First-principles data

- barium zirconate [I4/mcm, No. 140], Zr-site Cr, sublattice concentration 1/8: HSE06 (remark: doubtful: it includes the strain energy of another functional's geometry) ΔE_sub 5.74 eV